LaMgZn [P-62m], (11-21) surface, ending in half a plane of MgZn over 2 Zn by r²SCAN -> work function 3.3 eV
hexagonal Ti3N [P6322], (0001) facet, N termination above 3 Ti by r²SCAN -> work function 4.6 eV
tetragonal Ho2SbO2 [I4/mmm], (001) facet, Ho termination above 2 O by r²SCAN -> work function 4.0 eV
orthorhombic SnAuCa [Imm2], (011) facet, CaSn termination above Au by r²SCAN -> work function 3.3 eV
orthorhombic Ti4ScN5 [Immm], (011) facet, N termination above Ti, N, Ti, N, Ti, N and Ti by r²SCAN -> work function 3.8 eV
triclinic NiSi3P2 [P1], (-112) facet, SiP termination above P by r²SCAN -> work function 5.3 eV
monoclinic Au11Mn3 [C2/m], (001) facet, a half layer of Au termination above Au, Au, Mn, Au, Au, Au and Mn by r²SCAN -> work function 4.8 eV
hexagonal molybdenum mononitride (MoN) [P63/mmc], (0001) facet, a half layer of N termination above Mo by r²SCAN -> work function 6.0 eV [observed: MoN (phase not stated): work function 5.33 eV (capacitor top electrode material)]